Computed values

| compound | space group | theory | γ_surf [J m⁻²] |
|---|---|---|---|
| (01-12) trigonal Zn5Al7 surface | No. 164 | DFT (r2SCAN) | 0.84 |